DFT results

The reaction O-H* + Si2Cl6 → O-SiCl3* + SiHCl3 on a-SiO$_2$ with a surface OH coverage of 4.1 per nm² (A = 1.45 nm², P = 10 Pa) was studied in transition-state theory on optB88-vdW//r²SCAN+rVV10 (remark: r2SCAN+rVV10 missed its lab check on sticking probabilities; a lower path may exist; one patch of a glass that a learned potential made; the slab has a lower form; with estimated vibrations), where its log k (base 10, k in s⁻¹) for the surface reaction from the adsorbed state at 250 °C equals -5.1.